## diamond cubic Si in Fd-3m, defect pair of sodium at an interstitial site and platinum on a lattice site (Na_i–Pt_Si), charge 0, spin 1/2, about C1 symmetry, nucleus: Pt with 4 Si at 2.32 to 2.38 Å and 1 Na at 2.67 Å, part of the defect and with the most spin
HSE results
remark: the ground state is unsure
Voronoi spin population of the atom: 0.211 electrons
integrated s spin density inside the atomic PAW sphere: -0.001 electrons
atomic p spin population ρ_p (PAW sphere): 0.027 electrons
d-projected spin magnetization within the atom's PAW sphere: 0.058 electrons

## rutile SnO2 in P4_2/mnm, chromium at the tin position (Cr_Sn), charge 0, spin 1, about D2h symmetry, nucleus: Sn with 6 O at 2.05 to 2.11 Å, 3.68 Å from the atom with the most spin, mean of 4 alike
PBEsol on HSE06 geometries results
Voronoi spin population of the atom: 0.003 electrons